Simulation summary

formula & space group & case & theory & result \\
\hline
Fe$_2$CoGa & P4/mmm & neutral Fe vacancy (V$_{\mathrm{Fe}}$), calculated in a cell of 32 atoms & DFT-PBEsol & DOS near E$_F$ (about ±0.4 eV) 0.831 states/eV per atom; spin polarization around the Fermi energy -56.71 %; total spin moment m$_s$ of the cell 46.03 μ_B; largest single-site spin moment (m$_{max}$) 2.520 μ_B \\
Hf$_2$Zr$_2$S$_5$Te$_3$ & - & 2D sheet & DFT-r2SCAN & DOS near E$_F$ (about ±0.4 eV) 0.140 states/eV per atom \\